Within HSE06+D3, lithium iodide (LiI) [No. 164] (+1% [1$\bar{1}$00] uniaxial strain, lateral dimensions fixed) is found to have a lowest zone-center optical phonon frequency (negative if imaginary) of 44.34 cm-1.
Ca$_3$CoC$_4$ [No. 12] (under biaxial strain of +1% in the (100) plane) was studied in r²SCAN, where its lowest zone-center optical phonon frequency (negative if imaginary) equals 74.45 cm-1.
Within PET-OMat-S (machine-learned potential), platinum monosulfide (PtS) [No. 131] (under biaxial strain of -2.4% in the (110) plane) is found to have a lowest zone-center optical phonon frequency (negative if imaginary) of 104.9 cm-1.
TaMnRh2 [P4/mmm] was studied in HSE06 (remark: doubtful: it relaxed to a cell whose proportions differ from the given one's by over 8%), where its lowest zone-center optical phonon frequency (negative if imaginary) equals 93.55 cm-1.
CoPt$_3$ [No. 139] was studied in PBEsol, where its lowest zone-center optical phonon frequency (negative if imaginary) equals 108.7 cm-1.
Within PET-OMat-S (machine-learned potential), Rh$_3$Ir [No. 221] (-3% uniaxial strain parallel to [001]) is found to have a lowest zone-center optical phonon frequency (negative if imaginary) of 138.1 cm-1.
Within PBEsol, TaZr$_2$MoP$_4$ [No. 25] is found to have a lowest zone-center optical phonon frequency (negative if imaginary) of 71.78 cm-1, an electron-phonon interaction constant lambda of 0.480 and an average distance an electron travels between collisions at room temperature of 2.730 nm.
Within r²SCAN, BeZn$_2$OTe$_2$ [No. 186] is found to have a lowest zone-center optical phonon frequency (negative if imaginary) of -101.8 cm-1.